DFT results

amorphous SiO2 (1.4 free OH per nm²), ligand transfer O* + SOBr2 → O-SOBr* + Br*, which hands Br to a top Si atom (originally bonded to 4 O), simulation cell with a 1.45 nm² cross-section parallel to the surface / r2SCAN+rVV10 (remark: not checked against measurements; a lower path may exist; one patch of a glass that a learned potential made; the barrier may be largely the molecule's release from another site; the site is in a strained three-membered ring; the surface is metastable, as it has a lower form) / reaction barrier with respect to the adsorbed reactant 1.72 eV / saddle-point energy relative to the separated reactants 0.92 eV / Ea,rev 1.99 eV / effective barrier, defined as the largest rise from any state to a later state 1.72 eV